Calculations on RhCl2 on Rh(211) with 3.7 preadsorbed P atoms per nm² (cell cross-section 1.07 nm^2) with RPBE//rev-vdW-DF2 (remark: the same calculation in rev-vdW-DF2 missed its lab check on clean surfaces) yield an E_form (ref. Rh(s), HCl(g), H2(g)) of -0.57 eV and a ΔΔE_ads vs. clean surface (positive = weaker binding) of 0.89 eV.

With HISS, we obtain for interstitial hydrogen near the interface of nitridated SiO2 on 4H-polytype SiC(11-20) (2.3 Å into the amorphous SiO2 from interface 1, bonded to 1 N at charge +1, bonded to 1 Si at charge -1, Fermi level at the VBM of 4H-SiC, against H2 molecules) (remark: one site in one model; its depth differs with its charge; not checked against measurements) an E^f (q = +1) of -1.72 eV and an E^f (q = -1) of 4.56 eV.

Calculations on CCHCHC adsorbed on Al/Ru-terminated RuAl(110) with r2SCAN+rVV10//rev-vdW-DF2 (remark: the same calculation in rev-vdW-DF2 missed its lab check; the slab's lower magnetic state isn't used) yield a formation energy (reference species: CH4(g), H2(g)) of 4.67 eV.

With r2SCAN+rVV10//rev-vdW-DF2, we obtain for NH2 on the (111) surface of iridium precovered with 6.8 CN species per nm² (cell cross-section 1.03 nm^2) (remark: the same calculation in rev-vdW-DF2 missed its lab check on clean surfaces; the search may have missed a lower arrangement of the layer) a formation energy (reference species: NH3(g), H2(g)) of -0.53 eV and a ΔΔE_ads vs. clean surface (positive = weaker binding) of 0.08 eV.

Calculations on CH3O on Ru(0001) with 5.9 preadsorbed O atoms per nm² (cell cross-section 1.02 nm^2) with RPBE//rev-vdW-DF2 (remark: the same calculation in rev-vdW-DF2 missed its lab check on clean surfaces) yield a formation energy (gas-phase references: CH4, H2O, H2) of 1.54 eV and a ΔΔE_ads vs. clean surface (positive = weaker binding) of 0.36 eV.